{"compound": "MgFeF4", "space_group": "C2/c", "method": "r2SCAN+rVV10", "largest on-site spin moment [μ_B]": 3.715}
{"compound": "HP2-SiS2", "space_group": "P21/c, #14", "system": "tungsten substitutional on silicon (site 1 of 3), 1 in 12", "method": "HSE", "remark": "doubtful", "largest on-site spin moment [μ_B]": 1.160}
{"compound": "ε-FeSi", "space_group": "P213", "system": "(001) surface, 8.8 Å film", "method": "r²SCAN", "largest on-site spin moment [μ_B]": 2.540}
{"compound": "Sc3In3Ga2N8", "space_group": "P2/m", "system": "neutral In vacancy (site 2 of 2), 32-atom cell", "method": "PBEsol+SOC", "largest on-site spin moment [μ_B]": 0.118, "largest magnitude of the atomic orbital moment μL [μ_B]": 0.000}
{"compound": "tetragonal RuCoYGe2", "space_group": "I-4m2, #119", "system": "(100) surface, 4.0 Å film", "method": "PBEsol+SOC", "remark": "doubtful", "largest on-site spin moment [μ_B]": 0.637}
{"compound": "rhombohedral FeSc2SrO6", "space_group": "R-3, #148", "method": "HSE12s", "largest on-site spin moment [μ_B]": 3.950}
{"compound": "CsNiBr3", "space_group": "P63/mmc", "method": "r²SCAN", "largest on-site spin moment [μ_B]": 1.549}
{"compound": "tetragonal MnTl2Br4Cl2", "space_group": "I4/mmm, #139", "method": "PBEsol+SOC", "largest on-site spin moment [μ_B]": 2.859, "largest magnitude of the atomic orbital moment μL [μ_B]": 0.061}